Relaxed structures from a DFT study of N on C's site at the Lomer edge dislocation in C (Fd-3m)

They can include metastable forms and reference structures, such as a clean host or a free molecule. Learned potentials proposed many of the starting structures, and made any amorphous part.

The defect in the dipole's cell (C559N, charge +1), relaxed in r2SCAN:
560
Lattice="12.608 -12.6352 -1.2587 12.6073 12.6352 1.2585 0 0 10.0687" pbc="T T T"
C 12.606 -11.273 -0.001
C 13.98 -10.379 -0.001
C 11.47 -10.334 -0.001
C 12.908 -7.664 -0.001
C 15.446 -7.686 -0.001
C 7.974 -7.569 0
C 10.435 -7.63 -0.001
C 11.687 -6.756 -0.001
C 14.19 -6.768 -0.001
C 16.753 -6.78 -0.001
C 6.721 -6.735 0
C 9.222 -6.74 0
C 5.48 -4.23 -0.001
C 7.962 -4.23 -0.001
C 10.398 -4.131 0
C 12.867 -4.065 0.001
C 15.413 -4.029 0.001
C 18.022 -3.971 0
C 20.651 -3.976 -0.003
C 6.721 -3.432 -0.001
C 4.309 -3.303 -0.001
C 9.134 -3.303 -0.001
C 11.557 -3.188 0
C 14.067 -3.14 0.002
C 16.651 -3.085 0
C 22.015 -3.09 -0.002
C 19.341 -3.006 -0.006
C 5.921 -0.847 -0.001
C 7.52 -0.847 -0.001
C 0.981 -0.472 -0.001
C 3.494 -0.545 -0.001
C 9.946 -0.545 -0.001
C 12.458 -0.469 -0.001
C 14.994 -0.42 -0.001
C 23.663 -0.424 -0.001
C 17.614 -0.312 0.004
C 21.056 -0.312 -0.002
C 12.467 -12.159 1.258
C 14.064 -9.484 1.258
C 11.559 -9.442 1.258
C 12.867 -8.561 1.258
C 15.412 -8.599 1.258
C 10.399 -8.5 1.258
C 6.721 -5.9 1.258
C 9.222 -5.893 1.258
C 11.686 -5.873 1.258
C 14.19 -5.86 1.258
C 16.754 -5.851 1.258
C 19.332 -5.848 1.257
C 5.468 -5.066 1.258
C 7.974 -5.066 1.258
C 10.435 -5.001 1.258
C 12.909 -4.963 1.258
C 15.447 -4.943 1.258
C 18.038 -4.905 1.257
C 6.721 -2.624 1.258
C 4.375 -2.437 1.258
C 9.066 -2.437 1.258
C 11.466 -2.295 1.258
C 13.98 -2.242 1.264
C 16.59 -2.183 1.265
C 22.086 -2.187 1.257
C 19.375 -2.101 1.254
C 5.635 -1.674 1.258
C 7.806 -1.674 1.258
C 3.314 -1.433 1.258
C 10.127 -1.431 1.258
C 12.6 -1.354 1.258
C 15.144 -1.289 1.261
C 23.523 -1.308 1.257
C 17.802 -1.209 1.251
C 20.894 -1.193 1.256
C 5.166 1.19 1.258
C 8.272 1.19 1.258
C 2.533 1.311 1.258
C 10.903 1.314 1.257
C 13.429 1.371 1.255
C 22.739 1.436 1.257
C 15.884 1.462 1.26
C 18.238 1.658 1.258
C 20.417 1.676 1.256
C 6.72 2.075 1.258
C 3.974 2.186 1.258
C 9.464 2.187 1.258
C 12.061 2.261 1.257
C 14.56 2.317 1.256
C 16.977 2.433 1.268
C 21.677 2.441 1.257
C 19.324 2.619 1.261
C 5.426 4.906 1.258
C 8.016 4.906 1.258
C 10.604 4.949 1.257
C 13.139 4.974 1.257
C 15.614 5.006 1.258
C 18.074 5.067 1.258
C 6.722 5.848 1.258
C 9.298 5.854 1.257
C 11.859 5.867 1.257
C 14.363 5.879 1.258
C 16.827 5.896 1.258
C 15.652 8.504 1.258
C 10.643 8.602 1.257
C 13.186 8.566 1.258
C 14.493 9.446 1.258
C 11.989 9.488 1.258
C 12.606 -11.273 2.516
C 13.98 -10.379 2.516
C 11.47 -10.334 2.517
C 12.908 -7.665 2.516
C 15.446 -7.686 2.516
C 7.974 -7.569 2.516
C 10.435 -7.63 2.517
C 11.687 -6.756 2.516
C 14.19 -6.769 2.516
C 16.753 -6.78 2.516
C 6.721 -6.735 2.516
C 9.222 -6.74 2.516
C 5.48 -4.23 2.517
C 7.962 -4.23 2.517
C 10.398 -4.131 2.516
C 12.866 -4.066 2.516
C 15.413 -4.031 2.516
C 18.024 -3.974 2.516
C 20.655 -3.98 2.516
C 6.721 -3.432 2.517
C 4.309 -3.303 2.517
C 9.133 -3.303 2.517
C 11.557 -3.188 2.516
C 14.065 -3.142 2.516
C 16.653 -3.089 2.516
C 22.017 -3.09 2.516
C 19.346 -3.01 2.516
C 5.921 -0.847 2.517
C 7.519 -0.847 2.517
C 0.981 -0.472 2.517
C 3.494 -0.545 2.517
C 9.944 -0.544 2.517
C 12.45 -0.468 2.517
C 14.975 -0.388 2.516
C 17.832 -0.43 2.516
C 23.665 -0.424 2.516
C 21.062 -0.313 2.516
C 4.998 0.313 2.517
C 8.44 0.313 2.517
C 2.392 0.427 2.517
C 11.043 0.43 2.517
C 13.562 0.489 2.516
C 22.564 0.548 2.516
N 15.997 0.628 2.516
C 18.55 0.832 2.516
C 20.153 0.854 2.516
C 6.72 3 2.517
C 4.041 3.091 2.517
C 9.398 3.091 2.517
C 11.979 3.155 2.516
C 14.48 3.206 2.516
C 16.913 3.307 2.516
C 21.742 3.306 2.516
C 19.326 3.43 2.516
C 5.408 3.973 2.516
C 8.032 3.972 2.516
C 10.635 4.037 2.516
C 13.176 4.08 2.516
C 15.648 4.138 2.516
C 18.087 4.231 2.516
C 20.568 4.23 2.516
C 16.828 6.743 2.516
C 9.301 6.781 2.516
C 11.862 6.774 2.516
C 14.365 6.762 2.516
C 15.616 7.634 2.516
C 8.021 7.727 2.515
C 10.607 7.69 2.516
C 13.143 7.67 2.516
C 14.584 10.338 2.516
C 12.075 10.382 2.516
C 13.448 11.276 2.516
C 12.466 -12.159 3.775
C 14.064 -9.484 3.775
C 11.559 -9.442 3.775
C 12.867 -8.561 3.775
C 15.412 -8.599 3.775
C 10.399 -8.5 3.775
C 6.721 -5.9 3.775
C 9.222 -5.893 3.775
C 11.686 -5.873 3.775
C 14.19 -5.86 3.775
C 16.754 -5.851 3.775
C 19.332 -5.848 3.775
C 5.468 -5.066 3.775
C 7.974 -5.066 3.775
C 10.435 -5.001 3.775
C 12.909 -4.963 3.775
C 15.447 -4.943 3.775
C 18.038 -4.905 3.775
C 6.721 -2.624 3.775
C 4.375 -2.437 3.775
C 9.066 -2.437 3.775
C 11.466 -2.295 3.775
C 13.98 -2.242 3.769
C 16.59 -2.183 3.767
C 22.086 -2.187 3.776
C 19.375 -2.101 3.778
C 5.635 -1.674 3.775
C 7.806 -1.674 3.775
C 3.314 -1.433 3.775
C 10.127 -1.432 3.775
C 12.6 -1.354 3.774
C 15.144 -1.289 3.772
C 23.523 -1.308 3.775
C 17.802 -1.209 3.781
C 20.894 -1.193 3.777
C 5.166 1.19 3.775
C 8.272 1.19 3.775
C 2.533 1.311 3.775
C 10.903 1.314 3.776
C 13.429 1.371 3.778
C 22.739 1.435 3.775
C 15.884 1.462 3.773
C 18.238 1.658 3.775
C 20.417 1.676 3.777
C 6.72 2.075 3.775
C 3.974 2.186 3.775
C 9.464 2.187 3.775
C 12.061 2.261 3.776
C 14.56 2.317 3.777
C 16.977 2.433 3.765
C 21.677 2.441 3.775
C 19.324 2.619 3.772
C 5.427 4.906 3.775
C 8.016 4.906 3.775
C 10.604 4.949 3.775
C 13.139 4.974 3.776
C 15.614 5.006 3.775
C 18.074 5.067 3.775
C 6.722 5.847 3.775
C 9.299 5.854 3.775
C 11.859 5.867 3.775
C 14.363 5.879 3.775
C 16.827 5.896 3.775
C 15.652 8.504 3.775
C 10.644 8.602 3.775
C 13.187 8.566 3.775
C 14.494 9.446 3.775
C 11.99 9.488 3.775
C 12.606 -11.272 5.034
C 13.98 -10.379 5.034
C 11.469 -10.335 5.034
C 12.908 -7.664 5.034
C 15.446 -7.686 5.034
C 7.973 -7.569 5.033
C 10.435 -7.63 5.034
C 11.687 -6.756 5.033
C 14.19 -6.768 5.034
C 16.753 -6.78 5.034
C 6.72 -6.736 5.033
C 9.222 -6.741 5.033
C 5.48 -4.231 5.034
C 7.962 -4.231 5.034
C 10.398 -4.131 5.033
C 12.867 -4.065 5.032
C 15.413 -4.029 5.032
C 18.021 -3.971 5.033
C 20.651 -3.976 5.036
C 6.721 -3.433 5.034
C 4.309 -3.303 5.034
C 9.133 -3.303 5.034
C 11.557 -3.188 5.033
C 14.067 -3.14 5.031
C 16.651 -3.085 5.033
C 22.015 -3.09 5.035
C 19.341 -3.006 5.038
C 5.921 -0.847 5.034
C 7.52 -0.847 5.034
C 0.981 -0.472 5.034
C 3.494 -0.545 5.034
C 9.946 -0.545 5.034
C 12.458 -0.469 5.034
C 14.994 -0.42 5.034
C 23.663 -0.424 5.034
C 17.614 -0.312 5.028
C 21.056 -0.312 5.035
C 4.998 0.313 5.034
C 8.441 0.313 5.034
C 2.392 0.427 5.034
C 11.046 0.429 5.034
C 13.578 0.481 5.034
C 16.093 0.548 5.021
C 22.561 0.548 5.034
C 18.531 0.846 5.035
C 20.132 0.847 5.034
C 6.72 3 5.034
C 4.041 3.091 5.034
C 9.399 3.091 5.034
C 11.981 3.154 5.035
C 14.484 3.2 5.037
C 16.912 3.301 5.032
C 21.742 3.306 5.034
C 19.326 3.43 5.032
C 5.409 3.973 5.034
C 8.032 3.972 5.034
C 10.635 4.037 5.034
C 13.178 4.077 5.035
C 15.649 4.135 5.033
C 18.085 4.228 5.031
C 20.568 4.23 5.032
C 16.828 6.742 5.034
C 9.301 6.781 5.034
C 11.862 6.774 5.034
C 14.365 6.761 5.034
C 15.616 7.634 5.034
C 8.021 7.727 5.035
C 10.607 7.69 5.034
C 13.144 7.669 5.034
C 14.584 10.338 5.034
C 12.075 10.382 5.034
C 13.448 11.276 5.034
C 12.466 -12.159 6.292
C 14.065 -9.484 6.292
C 11.559 -9.442 6.292
C 12.867 -8.561 6.292
C 15.412 -8.599 6.292
C 10.399 -8.501 6.292
C 6.72 -5.901 6.292
C 9.222 -5.894 6.292
C 11.686 -5.873 6.292
C 14.19 -5.859 6.292
C 16.753 -5.85 6.292
C 19.331 -5.847 6.292
C 5.468 -5.066 6.292
C 7.974 -5.067 6.292
C 10.435 -5.001 6.292
C 12.909 -4.963 6.291
C 15.447 -4.942 6.292
C 18.036 -4.904 6.292
C 6.721 -2.624 6.292
C 4.375 -2.437 6.292
C 9.066 -2.437 6.292
C 11.466 -2.296 6.292
C 13.978 -2.25 6.292
C 16.583 -2.181 6.291
C 22.08 -2.184 6.293
C 19.338 -2.075 6.293
C 5.635 -1.674 6.292
C 7.806 -1.674 6.292
C 3.313 -1.433 6.292
C 10.128 -1.432 6.292
C 12.602 -1.357 6.292
C 15.138 -1.306 6.292
C 23.522 -1.308 6.292
C 17.773 -1.189 6.291
C 20.888 -1.189 6.293
C 5.166 1.19 6.292
C 8.273 1.19 6.292
C 2.533 1.311 6.292
C 10.907 1.312 6.293
C 13.441 1.365 6.293
C 15.917 1.44 6.288
C 22.739 1.436 6.292
C 18.242 1.675 6.293
C 20.416 1.675 6.293
C 6.72 2.075 6.292
C 3.974 2.186 6.292
C 9.465 2.187 6.293
C 12.067 2.258 6.293
C 14.577 2.303 6.292
C 16.981 2.438 6.291
C 21.676 2.439 6.292
C 19.328 2.624 6.292
C 5.426 4.906 6.292
C 8.016 4.906 6.293
C 10.604 4.949 6.293
C 13.14 4.972 6.293
C 15.615 5.004 6.292
C 18.074 5.065 6.291
C 6.722 5.848 6.293
C 9.299 5.854 6.293
C 11.86 5.866 6.293
C 14.364 5.878 6.292
C 16.827 5.895 6.292
C 15.652 8.504 6.292
C 10.643 8.602 6.293
C 13.186 8.566 6.292
C 14.494 9.446 6.292
C 11.989 9.488 6.293
C 12.606 -11.272 7.551
C 13.98 -10.379 7.551
C 11.47 -10.335 7.551
C 12.908 -7.664 7.551
C 15.446 -7.686 7.551
C 7.973 -7.569 7.551
C 10.435 -7.63 7.551
C 11.687 -6.756 7.551
C 14.19 -6.768 7.551
C 16.753 -6.779 7.551
C 6.72 -6.736 7.552
C 9.222 -6.741 7.551
C 5.48 -4.231 7.551
C 7.962 -4.231 7.551
C 10.398 -4.131 7.551
C 12.866 -4.067 7.551
C 15.412 -4.03 7.551
C 18.019 -3.969 7.551
C 20.646 -3.972 7.551
C 6.721 -3.433 7.551
C 4.309 -3.304 7.551
C 9.133 -3.303 7.551
C 11.557 -3.188 7.551
C 14.064 -3.145 7.551
C 16.65 -3.087 7.551
C 22.013 -3.089 7.551
C 19.333 -2.999 7.551
C 5.921 -0.847 7.551
C 7.52 -0.847 7.551
C 0.981 -0.472 7.551
C 3.494 -0.545 7.551
C 9.947 -0.545 7.551
C 12.46 -0.47 7.551
C 14.996 -0.421 7.551
C 23.662 -0.424 7.551
C 17.606 -0.31 7.551
C 21.055 -0.311 7.551
C 4.998 0.313 7.551
C 8.442 0.313 7.551
C 2.392 0.427 7.551
C 11.048 0.428 7.551
C 13.583 0.478 7.551
C 16.099 0.547 7.551
C 22.56 0.548 7.551
C 18.529 0.848 7.551
C 20.13 0.847 7.551
C 6.72 3 7.551
C 4.041 3.091 7.551
C 9.4 3.091 7.551
C 11.983 3.153 7.551
C 14.49 3.195 7.551
C 16.914 3.305 7.551
C 21.742 3.306 7.551
C 19.328 3.433 7.551
C 5.408 3.973 7.551
C 8.032 3.972 7.551
C 10.636 4.036 7.551
C 13.182 4.074 7.551
C 15.651 4.134 7.551
C 18.087 4.23 7.551
C 20.569 4.231 7.551
C 16.828 6.742 7.551
C 9.3 6.782 7.551
C 11.861 6.774 7.551
C 14.365 6.761 7.551
C 15.616 7.633 7.551
C 8.02 7.729 7.552
C 10.607 7.69 7.551
C 13.144 7.669 7.551
C 14.584 10.338 7.551
C 12.074 10.382 7.551
C 13.447 11.276 7.551
C 12.466 -12.159 8.809
C 14.065 -9.484 8.809
C 11.559 -9.442 8.809
C 12.867 -8.561 8.809
C 15.412 -8.599 8.809
C 10.399 -8.5 8.809
C 6.721 -5.9 8.81
C 9.222 -5.893 8.81
C 11.686 -5.873 8.81
C 14.19 -5.859 8.81
C 16.753 -5.85 8.81
C 19.331 -5.847 8.809
C 5.468 -5.066 8.809
C 7.974 -5.066 8.809
C 10.435 -5.001 8.81
C 12.909 -4.963 8.81
C 15.447 -4.942 8.81
C 18.036 -4.904 8.809
C 6.721 -2.624 8.809
C 4.375 -2.437 8.809
C 9.066 -2.437 8.809
C 11.466 -2.296 8.809
C 13.978 -2.25 8.81
C 16.583 -2.182 8.81
C 22.08 -2.184 8.809
C 19.338 -2.075 8.809
C 5.635 -1.674 8.809
C 7.806 -1.674 8.809
C 3.313 -1.433 8.809
C 10.128 -1.432 8.809
C 12.602 -1.357 8.809
C 15.138 -1.306 8.809
C 23.522 -1.308 8.809
C 17.773 -1.189 8.81
C 20.888 -1.189 8.808
C 5.166 1.19 8.809
C 8.273 1.19 8.809
C 2.533 1.312 8.809
C 10.907 1.312 8.809
C 13.441 1.365 8.809
C 15.917 1.44 8.813
C 22.739 1.436 8.809
C 18.242 1.675 8.809
C 20.416 1.675 8.809
C 6.72 2.075 8.809
C 3.974 2.186 8.809
C 9.465 2.187 8.809
C 12.067 2.258 8.809
C 14.577 2.303 8.81
C 16.981 2.438 8.81
C 21.676 2.439 8.809
C 19.328 2.624 8.81
C 5.426 4.907 8.809
C 8.016 4.906 8.809
C 10.604 4.949 8.809
C 13.141 4.972 8.809
C 15.615 5.004 8.809
C 18.074 5.065 8.81
C 6.721 5.848 8.809
C 9.299 5.854 8.809
C 11.86 5.866 8.809
C 14.364 5.878 8.809
C 16.827 5.895 8.81
C 15.652 8.504 8.809
C 10.641 8.603 8.809
C 13.186 8.566 8.809
C 14.493 9.446 8.809
C 11.989 9.488 8.809
C 4.998 0.313 10.068
C 8.441 0.313 10.068
C 2.392 0.427 10.068
C 11.047 0.429 10.068
C 13.578 0.481 10.067
C 16.093 0.548 10.081
C 22.561 0.548 10.068
C 18.531 0.846 10.066
C 20.132 0.847 10.067
C 6.72 3 10.068
C 4.041 3.091 10.068
C 9.399 3.091 10.068
C 11.981 3.154 10.067
C 14.484 3.2 10.065
C 16.912 3.301 10.069
C 21.742 3.306 10.068
C 19.326 3.43 10.069
C 5.408 3.973 10.068
C 8.032 3.972 10.068
C 10.635 4.037 10.067
C 13.178 4.077 10.067
C 15.649 4.135 10.069
C 18.085 4.229 10.071
C 20.568 4.23 10.069
C 16.828 6.742 10.068
C 9.3 6.782 10.067
C 11.861 6.774 10.067
C 14.365 6.761 10.068
C 15.616 7.634 10.068
C 8.02 7.728 10.067
C 10.607 7.69 10.067
C 13.143 7.669 10.068
C 14.584 10.338 10.068
C 12.074 10.383 10.068
C 13.447 11.276 10.068
